Calculated properties

When Pd₂S (P4/mmm) is calculated with r2SCAN meta-GGA, the magnetic moment is 0.0 μB/atom. We ran r2SCAN meta-GGA on LaAg3O6 (C2/m) and found that its magnetic moment is 0.0 μB/atom. We ran HSE06 hybrid DFT on Cs2Nd2(SeO3)(TeO3)I4 (Pm) (remark: 4f moments left out) and found that its magnetic moment is 0.0 μB/atom. When CdAl4P4S (R3m) is calculated with r2SCAN meta-GGA, the magnetic moment is 0.0 μB/atom. We ran HSE06+D3 on BiSrO₂Br (Pnma) and found that its magnetic moment is 0.0 μB/atom. We ran r2SCAN meta-GGA on V₃Nb₅Ba₂O₁₂ (Cmmm) and found that its magnetic moment is 0.0 μB/atom. We ran r2SCAN meta-GGA on CdZn3Te4 (P-43m) and found that its magnetic moment is 0.0 μB/atom. We ran HSE06 hybrid DFT on SnMgN₂ (Pbam) and found that its magnetic moment is 0.0 μB/atom. We ran r2SCAN meta-GGA on cubic perovskite MoPbO₃ (Pm-3m) and found that its magnetic moment is 0.0 μB/atom. We ran r2SCAN meta-GGA on Cr₂SiTe₄ (Fd-3m) and found that its magnetic moment is 1.0 μB/atom. When BiS₂ (C2/m) is calculated with r2SCAN+rVV10, the magnetic moment is 0.0 μB/atom. When LaMo3O6 (P-1) is calculated with HSE06 hybrid DFT, the magnetic moment is 0.0 μB/atom.